Crystal; Space group; Case; Functional; Remark; Result
CaH2P2O7; C2/c; Na on Ca's site; r2SCAN with HSE06 band edges; further charges may be stable; emission bandwidth at 300 K for electron capture by a center of charge 0 1.02 eV
Hf7ZrO16; P-1, triclinic; iron at the hafnium position, Wyckoff position 2i (0.33, 0.59, 0.47); r2SCAN with HSE06 band edges; further charges may be stable; full width at half maximum of the emission band at 300 K for hole capture at charge -2 0.60 eV